According to PBE+D3, a Ga_Ge center in orthorhombic ordered Ge₀.₅Si₀.₅O₂ (C222₁, #20) (1 in 4) has a net spin moment of the cell of 1 μB and a largest spin moment on one atom of 0.177 μB.
According to DFT-LDA, Cr substituting for Fe in CdFe2O4 (I41/amd) (1 in 8) (remark: doubtful: the moment doesn't fit the electron count, so bands are partly filled on this k-mesh) has a net spin moment of the cell of 2.282 μB and a largest spin moment on one atom of 3.669 μB.
At the GGA-PBE level, an Ag_Mg center in hexagonal Cs₂Mg₂Br₃I₃ (P-6m2, #187) (1 in 6) shows a net spin moment of the cell of 1 μB and a largest spin moment on one atom of 0.184 μB.
According to GGA-PBEsol, a neutral O vacancy (next to 2 Nb) in Pb2AlNbO6 (P4/mmm) (40-atom cell) (remark: doubtful: the moment doesn't fit the electron count, so bands are partly filled on this k-mesh) has a net spin moment of the cell of 0.665 μB and a largest spin moment on one atom of 0.078 μB.
According to GGA-PBEsol, a neutral F interstitial in SnGeO4 (Cmmm) (24-atom cell) has a net spin moment of the cell of 1 μB and a largest spin moment on one atom of 0.579 μB.
According to GGA-PBEsol, a Sb_Si center in orthorhombic CdZnSiO₄ (I2₁2₁2₁, #24) (1 in 4) (remark: doubtful) has a net spin moment of the cell of 0.406 μB and a largest spin moment on one atom of 0.052 μB.
At the SCAN level, a N_O center (next to 1 Hf and 2 Zr) in orthorhombic HfZr₂TiO₈ (Cmmm, #65) (1 in 16) shows a net spin moment of the cell of 1 μB and a largest spin moment on one atom of 0.538 μB.
At the DFT-LDA level, a neutral V_Si center in tetragonal GeSi₂N₄ (I-42d, #122) (28-atom cell) shows a net spin moment of the cell of 4 μB and a largest spin moment on one atom of 0.712 μB.
At the r²SCAN+rVV10 level, a C_N center in cubic Ge₃N₄ (I-43d, #220) (1 in 16) shows a net spin moment of the cell of 1 μB and a largest spin moment on one atom of 0.412 μB.
At the PBE+D3(BJ) level, a N_O center (site 1 of 4) in monoclinic Mg₅ZnO₆ (P2/m, #10) (1 in 12) (remark: doubtful) shows a net spin moment of the cell of 1 μB.
According to GGA-PBE, Zr substituting for Lu in LuF3 (P-3m1) (under +1.2% of biaxial strain in the (0001) plane, 1 in 9) has a net spin moment of the cell of 1 μB and a largest spin moment on one atom of 0.766 μB.
At the DFT-LDA level, a Sb_Se center in hexagonal InGaSSe (P-6m2, #187) (1 in 8) (remark: doubtful: the moment doesn't fit the electron count, so bands are partly filled on this k-mesh) shows a net spin moment of the cell of 0.556 μB and a largest spin moment on one atom of 0.050 μB.
At the revPBE level, a Mg_Sn center in tetragonal ordered Si₀.₅Ge₀.₂₅Sn₀.₂₅ (P-4m2, #115) (under +2% of biaxial strain in the (001) plane, 12.5% Mg) (remark: doubtful: a missing or small moment may come from starting with too little spin, or none) shows a net spin moment of the cell of 0.000 μB and a largest spin moment on one atom of 0.000 μB.
According to r²SCAN+rVV10, a neutral Mg vacancy (next to 2 As and 3 Br) in Mg4AsBr3Cl2 (P31m) (30-atom cell) has a net spin moment of the cell of 2 μB and a largest spin moment on one atom of 0.363 μB.
According to GGA-PBE, an As_S center (next to 1 Cd and 3 Zn) in trigonal CdZn₂S₃ (P3m1, #156) (3.7% As) (remark: doubtful: the moment doesn't fit the electron count, so bands are partly filled on this k-mesh) has a net spin moment of the cell of 0.502 μB and a largest spin moment on one atom of 0.104 μB.
At the PW91 level, an As_Si center in orthorhombic TiPtSi (Pnma, #62) (25% As) (remark: doubtful) shows a net spin moment of the cell of 0.290 μB and a largest spin moment on one atom of 0.063 μB.